DFT results

a Si dangling bond (three O back bonds) near the SiO2/Si(001) interface (model 3) (3.6 Å into the amorphous SiO2 from interface 2, total charge 0, reaction: Si-H + H2O → Si-OH + H2) was studied in r²SCAN (remark: one path at one site in one model; not checked against measurements), where its forward activation energy equals 1.51 eV, its reverse reaction barrier equals 2.20 eV and its reaction energy equals -0.68 eV. Within HSE, a near-interface Si dangling bond backed by three Si, HfSiO4 on Si(001) (0.6 Å into the Si from interface 1, the upper (001) face of Si against HfSiO4, total charge 0, reaction: Si• + H2S → Si-SH + H) (remark: one path at one site in one model; a route with other bond changes is lower; the released atom ends up bonded, not free; an end point may not be fully relaxed; more than one step, with one saddle converged; the path dips below its start; not checked against measurements) is found to have a forward activation energy of 0.66 eV.